Simulation summary

* the aqueous cleavage of the Ti-O bond of Ti(OH)3-OTi(OH)3 (a cluster model of TiO2) by acetic acid, 3 further explicit waters, etchant at 1 mol/L, a path on which the metal first binds the new group: PBE0-D3(BJ)/SMD//B3LYP-D4 (remark: this method missed its lab check; no saddle was found, so a constrained structure stands in for it; includes the metal's uptake of water; the metal may hold too few waters; forms with a further bridge, which can be much lower, were left out) Gibbs energy of the third transition state relative to the separated reactants (Ti-O breaks, 25 °C) 27.1 kJ/mol
* Si–N bond cleavage in SiF<sub>3</sub>-NHBH<sub>2</sub> (a cluster model of SiBN) by HF in aqueous solution, 3 additional explicit H₂O, etchant at 1 mol L⁻¹, associative reaction path: ωB97M-V/SMD//B3LYP-D4 (remark: this method missed its lab check; in ωB97M-V/SMD it lies below a neighboring minimum, so is no barrier from that side) Gibbs energy of the third transition state relative to the separated reactants (Si-N breaks, 25 °C) 16.4 kJ/mol
* the aqueous cleavage of the B-O bond of B(OH)2-OSi(OH)3 (a cluster model of borosilicate glass) by water, 2 further explicit waters, in pure water, associative path: ωB97M-V/C-PCM//B3LYP-D4 (remark: this method missed its lab check; in ωB97M-V/SMD it lies below a neighboring minimum, so is no barrier from that side) Gibbs energy of the third transition state relative to the separated reactants (H transfer, 25 °C) 71.0 kJ/mol, Gibbs energy of the fourth transition state relative to the separated reactants (B-O breaks and H transfer, 25 °C) 72.8 kJ/mol
* aqueous cleavage of the Si-P bond of SiH2(OH)-PH2 (a cluster model of phosphorus-doped silicon) by water (helped by H3PO4), 3 additional explicit H₂O, etchant at 1 mol L⁻¹, associative reaction path: LC-ωPBE-D3(BJ)/SMD//B3LYP-D4 (remark: this method missed its lab check; in ωB97M-V/SMD it lies below a neighboring minimum, so is no barrier from that side) Gibbs energy of the third transition state relative to the separated reactants (Si-P breaks and 4 H transfers, 25 °C) 30.9 kJ/mol
* the aqueous cleavage of the Si-O bond of Si(OSiH3)2F-OSiH3 (a cluster model of SiO2) by acid hydrolysis with H3O⁺, 3 further explicit waters, etchant at 1 mol/L, associative path: LC-ωPBE-D3(BJ)/SMD//B3LYP-D4 (remark: this method missed its lab check; in ωB97M-V/SMD it lies below a neighboring minimum, so is no barrier from that side; probably too high, as the hydronium must stay beside the bond) Gibbs energy of the third transition state relative to the separated reactants (Si-O breaks, 25 °C) 80.6 kJ/mol
* the aqueous oxidation of the Si-Si bond of Si(SiH3)F2-SiH3 (a cluster model of silicon) by H2O2, 1 further explicit water, etchant at 1 mol/L, multistep oxidation: ωB97M-V/C-PCM//B3LYP-D4 (remark: this method missed its lab check; a structure keeps a stray imaginary mode) Gibbs energy of the third transition state relative to the separated reactants (Si-O forms, Si-Si breaks, O-O breaks and H transfer, 25 °C) 86.7 kJ/mol
* H<sub>3</sub>PO<sub>4</sub> etching step in water breaking the Si-O bond of SiF-O at a corner of the otherwise H-capped prism Si<sub>6</sub>O<sub>9</sub>, on the edge between its two triangles, a cluster model of SiO<sub>2</sub>, 3 additional explicit H₂O, etchant at 1 mol L⁻¹, associative reaction path: LC-ωPBE-D3(BJ)/SMD//B3LYP-D4 (remark: this method missed its lab check; in ωB97M-V/SMD it lies below a neighboring minimum, so is no barrier from that side) Gibbs energy of the third transition state relative to the separated reactants (H transfer, 25 °C) 56.4 kJ/mol
* aqueous Ga–P oxidation reaction between H<sub>2</sub>O<sub>2</sub> and the Ga(OH)<sub>2</sub>(H<sub>2</sub>O)–PH<sub>2</sub> molecular cluster model of GaP, stepwise oxidation mechanism, 2 additional explicit waters, etchant concentration 1 mol/L: ωB97M-V/SMD//B3LYP-D4 (remark: this method missed its lab check; probably too high, as this functional overestimates saddles with a long O-O bond; includes the metal's uptake of water; the metal may hold too few waters) Gibbs energy of the third transition state relative to the separated reactants (P-O forms, Ga-P breaks, O-O breaks and H transfer, 25 °C) 91.6 kJ/mol
* wet-etch step in which aqueous NH<sub>2</sub>O⁻ breaks the SiH<sub>2</sub>-Si bond on a Si(100)-like edge of the H-capped Si10 cage, 3 additional explicit H₂O, etchant at 1 mol L⁻¹, associative reaction path: LC-ωPBE-D3(BJ)/SMD//B3LYP-D4 (remark: this method missed its lab check; no saddle was found, so a constrained structure stands in for it; in ωB97M-V/SMD it lies below a neighboring minimum, so is no barrier from that side) Gibbs energy of the third transition state relative to the separated reactants (Si-O forms, 25 °C) 68.1 kJ/mol
* Nb–O bond cleavage in NbO(OH)₂-ONbO(OH)₂ (a cluster model of Nb₂O₅) by HF₂⁻ in aqueous solution, 3 extra explicit H2O, [etchant] = 1 M, incoming ligand coordinates to the metal first: PBE0-D3(BJ)/SMD//B3LYP-D4 (remark: this method missed its lab check; no saddle was found, so a constrained structure stands in for it; includes the metal's uptake of water; the metal may hold too few waters; forms with a further bridge, which can be much lower, were left out) Gibbs energy of the third transition state relative to the separated reactants (Nb-O breaks, 25 °C) -31.8 kJ/mol
* the aqueous cleavage of the Si-O bond of SiF3-OSiH3 (a cluster model of SiO2) by HF, 4 further explicit waters, etchant at 1 mol/L, associative path: DLPNO-CCSD(T)/CBS//B3LYP-D4 plus ωB97M-V/SMD solvation (remark: this method missed its lab check; in ωB97M-V/SMD it lies below a neighboring minimum, so is no barrier from that side) Gibbs energy of the third transition state relative to the separated reactants (H transfer, 25 °C) 16.3 kJ/mol
* HF<sub>2</sub>⁻-mediated W–O bond breaking with NH<sub>4</sub>⁺ participation in the WO<sub>3</sub> model compound WO<sub>2</sub>(OH)-OWO<sub>2</sub>OH in water, 3 extra explicit H2O, [preassociated etchant] = 1 M, via initial coordination of the entering group to the metal: LC-ωPBE-D3(BJ)/SMD//B3LYP-D4 (remark: this method missed its lab check; the vibrations don't confirm a saddle; includes the metal's uptake of water; the metal may hold too few waters; forms with a further bridge, which can be much lower, were left out) Gibbs energy of the third transition state relative to the separated reactants (W-O breaks, 25 °C) -52.7 kJ/mol
* attack of F⁻(aq) that cleaves the Sn–O linkage in SnF<sub>3</sub>–OSi(OH)<sub>3</sub> (a molecular model of tin silicate), 1 M etchant, 3 more waters treated explicitly, bond from the metal to the incoming group forms first: ωB97M-V/SMD//B3LYP-D4 (remark: this method missed its lab check; no saddle was found, so a constrained structure stands in for it; includes the metal's uptake of water; the metal may hold too few waters; forms with a further bridge, which can be much lower, were left out) Gibbs energy of the third transition state relative to the separated reactants (Sn-O breaks, 25 °C) -97.5 kJ/mol
* Si–Ge scission in SiGe by F⁻(aq) with NH<sub>4</sub>⁺(aq) (cluster model: SiH<sub>2</sub>(GeH<sub>3</sub>)-GeH<sub>3</sub>), associative reaction path, 1 M etchant as a preformed complex, 3 added explicit waters: ωB97M-V/C-PCM//B3LYP-D4 (remark: this method missed its lab check; no saddle was found, so a constrained structure stands in for it) Gibbs energy of the third transition state relative to the separated reactants (Si-O forms, 25 °C) 73.3 kJ/mol